Calculated properties

Q: What does rev-vdW-DF2 give for CH₃OH* → CH₃* + OH* on (CH₃)₃CN-precovered Mo(110) (2.9 (CH₃)₃CN/nm²) (1.75 nm² cell) (remark: not checked against measurements)?
A: The reaction energy with each species adsorbed separately is -2.11 eV.

Task: estimate the rev-vdW-DF2 result for dissociation of adsorbed BHOC(CH₃)(CHC(CH₃)(O)) into acac* and BH* on Ir(100) (acac: acetylacetonate) (remark: not checked against measurements).
Answer: reaction energy with each species adsorbed separately -0.39 eV

Task: estimate the rev-vdW-DF2 result for Rh(hfac)* + H* to Rh* + Hhfac* on rhodium(100) (Hhfac: hexafluoroacetylacetone (enol), hfac: hexafluoroacetylacetonate) (remark: this method puts whole depositions too far uphill; a bond is so stretched that an adsorbate may be little more than its pieces).
Answer: reaction energy with each species adsorbed separately -0.07 eV

Q: What does rev-vdW-DF2 give for the splitting of surface-bound N₂O into surface-bound NO and one nitrogen adatom on ruthenium (0001) precovered with methylcyclopentadienyl at an areal density of 1.9 nm⁻² (1.59 nm² cell) (remark: not checked against measurements)?
A: The reaction energy with each species adsorbed separately is -2.18 eV.